Calculations on monoclinic Na2Mn(SO4)2(1 1 -1) surface in C2/c (top layer half a layer of O, then MnO3, from the bulk band edges) with r²SCAN+U yield an ionization potential (IP) of 7.1 eV.

With r²SCAN+rVV10, we obtain for orthorhombic Y2Se2S(0 1 0) surface in Immm (top layer Y2Se2S, then Y2Se2S, from the bulk band edges) an ionization potential (IP) of 5.5 eV.

With HSE, we obtain for monoclinic Cu2Ga2TeSe3(0 0 1) surface in C2 (top layer Cu, then Te, from the bulk band edges) an ionization potential (IP) of 5.4 eV.

With HSE, we obtain for cubic CdZn3Se4(1 0 0) surface in P-43m (top layer half a layer of Zn, then 2 Se, from the bulk band edges) an ionization potential (IP) of 6.0 eV.

Calculations on orthorhombic La2Zn2O5(1 0 0) surface in Pnma (top layer 2 O, then O, from the bulk band edges) with r²SCAN yield an ionization potential (IP) of 4.4 eV.

With HSE, we obtain for orthorhombic lanthanum yttriate(1 0 1) surface in Ibca (top layer YO2, then La2O2, from the bulk band edges) an ionization potential (IP) of 5.3 eV.

Calculations on monoclinic Ag2Cu2TeO6(0 0 1) surface in C2/m (top layer half a layer of Ag, then 2 O, from the bulk band edges) with r²SCAN yield an ionization potential (IP) of 4.0 eV.

With r²SCAN+rVV10, we obtain for tetragonal Ag2AlAsSe4(1 1 0) surface in I-4 (top layer AgAlSe2, then Se, from the bulk band edges) an ionization potential (IP) of 5.3 eV.

Calculations on the (110) surface of Ba2YTaO6 in Fm-3m (ending in 2 O over Ba2YTaO2, from the bulk band edges) with HSE yield an ionization potential (IP) of 6.6 eV.

With r²SCAN+rVV10, we obtain for triclinic C18H28Cl4N4O10S2Zn(0 1 0) surface in P-1 (top layer 2 H (out of 3 H), then H (out of 3 H) and H, from the bulk band edges) an ionization potential (IP) of 6.0 eV.

With r²SCAN, we obtain for orthorhombic La3InO6(0 1 0) surface in Cmc21 (top layer 2 O, then O and In, from the bulk band edges) an ionization potential (IP) of 6.2 eV.

Calculations on rhombohedral Bi6SeO12(10-11) surface in R-3 (top layer O, then Bi, from the bulk band edges) with r²SCAN yield an ionization potential (IP) of 6.0 eV.

Calculations on orthorhombic Cu2MgSiSe2S2(0 0 1) surface in Fmm2 (top layer half a layer of Cu, then 2 Se, from the bulk band edges) with r²SCAN yield an ionization potential (IP) of 5.0 eV.

With HSE, we obtain for titanite-type CaAlSiO4F(1 1 0) surface (top layer SiO, then O, from the bulk band edges) an ionization potential (IP) of 10.3 eV.

Calculations on triclinic Y2Cu(SO4)2(TeO3)2(0 1 0) surface in P-1 (top layer O, then O and Te, from the bulk band edges) with r²SCAN yield an ionization potential (IP) of 6.8 eV.

With r²SCAN+rVV10, we obtain for the (001) surface of Ba2CaIn2P4 in C2/m (ending in Ba over P, from the bulk band edges) (remark: The ionisation energy lies outside the usual range, so it may be wrong) an ionization potential (IP) of 1.7 eV.